Formula & System & Functional & Shortest bond from adsorbate O to surface Mo [Å] & C-H bond length within the adsorbate [Å] & C-O bond length within the adsorbate [Å] & O-H bond length within the adsorbate [Å] \\
\hline
CH3OH adsorbed on CO-precovered Mo(110) with 12.5 CO per nm² & in-plane cell area 1.12 nm² & rev-vdW-DF2 & 2.25 & 1.09 & 1.47 & 0.98 \\